Calculated properties

r2SCAN+rVV10 predicts that a free-standing (010) film of 6 cation layers cut from polar orthorhombic (Pca21) ZrO2 (polar axis c, with 4 H2O taken up on each face per 27 Å² cell) (remark: not checked against measurements; some molecules are loosely bound and turn easily; sensitive to the arrangement of H; the k-mesh can miss a band edge) has an electron affinity (from the bulk band edge, mean of both faces) of 3.45 eV. one-shot HSE06 on r2SCAN+rVV10 orbitals and geometries gives a freestanding (001)-oriented antipolar Pbca Hf$_{0.5}$Zr$_{0.5}$O$_2$ thin film with a thickness of 6 cation layers (indexing basis (a, b, c) = (10.0, 5.2, 5.1) Å, interleaved Hf and Zr planes, ε$_∥$ = +3% (biaxial), both faces bare) (remark: not checked against measurements; it may have no barrier to the lower form; only metastable; the k-mesh can miss a band edge) an electron affinity (from the bulk band edge, face with the higher vacuum level) of 3.57 eV and an electron affinity (from the bulk band edge, face with the lower vacuum level) of 3.41 eV.